| compound | symmetry | system | functional | remark | substitution energy [eV] |
|---|---|---|---|---|---|
| inverse spinel nickel cobaltite | Imma | substitutional Zn on the Co site (Zn_Co) (6-fold site), 1-in-8 replacement | DFT-r2SCAN | doubtful: the cells may differ in a second way, such as a distortion that only some of them made, so their differences needn't come from the stated change | 0.36 |
| ZnIn2SnAs4 | I-42m | Au substituting for Zn, 1 in 4 | DFT-HSE06 | doubtful: it includes the strain energy of another functional's geometry | 1.51 |